When hexagonal V4SnC2Se(11-20) surface (No. 187) (4.6 Å film) is calculated with DFT-r2SCAN, the average distance from each atom to its closest neighbor is 2.115 Å, the vertical distance between the film's topmost and bottommost nuclei is 4.458 Å and the minimum interatomic distance is 1.915 Å.

We ran DFT-HSE06 on tetragonal Cd2Hg2ZnSe5(100) surface (No. 119) (6.4 Å film) and found that its average distance from each atom to its closest neighbor is 2.564 Å, its vertical distance between the film's topmost and bottommost nuclei is 4.709 Å and its minimum interatomic distance is 2.435 Å.

When the (100) surface of HfVGe (P4/nmm) (7.3 Å film) is calculated with DFT-r2SCAN, the average distance from each atom to its closest neighbor is 2.588 Å, the vertical distance between the film's topmost and bottommost nuclei is 5.777 Å and the minimum interatomic distance is 2.507 Å.

When trigonal Sc6Sn2O(0001) surface (No. 164) (10.2 Å film) is calculated with DFT-r2SCAN, the average distance from each atom to its closest neighbor is 2.424 Å, the vertical distance between the film's topmost and bottommost nuclei is 7.869 Å and the minimum interatomic distance is 2.208 Å.

When the (110) surface of Ta4NbW5 (P4/mmm) (9.1 Å film) is calculated with DFT-r2SCAN, the average distance from each atom to its closest neighbor is 2.740 Å, the vertical distance between the film's topmost and bottommost nuclei is 6.856 Å and the minimum interatomic distance is 2.722 Å.

We ran DFT-r2SCAN on MnP-type nickel monosilicide(001) surface (No. 62) (8.3 Å film) and found that its average distance from each atom to its closest neighbor is 2.260 Å, its vertical distance between the film's topmost and bottommost nuclei is 7.036 Å and its minimum interatomic distance is 2.236 Å.

We ran DFT-r2SCAN on cubic NaReF6(001) surface (No. 225) (12.6 Å film) and found that its average distance from each atom to its closest neighbor is 1.926 Å, its vertical distance between the film's topmost and bottommost nuclei is 12.16 Å and its minimum interatomic distance is 1.845 Å.

When orthorhombic barium chromate(001) surface (No. 63) (4.0 Å film) is calculated with DFT-HSE06, the average distance from each atom to its closest neighbor is 1.805 Å, the vertical distance between the film's topmost and bottommost nuclei is 2.560 Å and the minimum interatomic distance is 1.619 Å.

We ran DFT-r2SCAN on the (010) surface of LaN2 (C2/c) (8.2 Å film) and found that its average distance from each atom to its closest neighbor is 1.668 Å, its vertical distance between the film's topmost and bottommost nuclei is 7.075 Å and its minimum interatomic distance is 1.244 Å.

We ran DFT-r2SCAN on hexagonal Au2Sb(0001) surface (No. 194) (12.8 Å film) and found that its average distance from each atom to its closest neighbor is 2.753 Å, its vertical distance between the film's topmost and bottommost nuclei is 11.77 Å and its minimum interatomic distance is 2.728 Å.

We ran DFT-PBEsol on the (0001) surface of Ta2WCo9 (P-3m1) (18.6 Å film) and found that its average distance from each atom to its closest neighbor is 2.483 Å, its vertical distance between the film's topmost and bottommost nuclei is 16.44 Å and its minimum interatomic distance is 2.422 Å.

We ran DFT-r2SCAN on the (100) surface of RbKPtTe2 (Imm2) (10.0 Å film) and found that its average distance from each atom to its closest neighbor is 2.943 Å, its vertical distance between the film's topmost and bottommost nuclei is 8.522 Å and its minimum interatomic distance is 2.524 Å.

We ran DFT-r2SCAN on hexagonal SrAuBi(11-20) surface (No. 187) (9.5 Å film) and found that its average distance from each atom to its closest neighbor is 2.919 Å, its vertical distance between the film's topmost and bottommost nuclei is 7.837 Å and its minimum interatomic distance is 2.710 Å.

When orthorhombic Nb2WTiO8(100) surface (No. 65) (6.8 Å film) is calculated with DFT-r2SCAN, the average distance from each atom to its closest neighbor is 1.919 Å, the vertical distance between the film's topmost and bottommost nuclei is 6.307 Å and the minimum interatomic distance is 1.826 Å.

We ran DFT-r2SCAN on orthorhombic Cs2Sb(100) surface (No. 62) (16.0 Å film) and found that its average distance from each atom to its closest neighbor is 3.502 Å, its vertical distance between the film's topmost and bottommost nuclei is 15.23 Å and its minimum interatomic distance is 2.929 Å.

We ran DFT-PBEsol on tetragonal Ti2Au3(100) surface (No. 129) (8.4 Å film) and found that its average distance from each atom to its closest neighbor is 2.682 Å, its vertical distance between the film's topmost and bottommost nuclei is 6.760 Å and its minimum interatomic distance is 2.638 Å.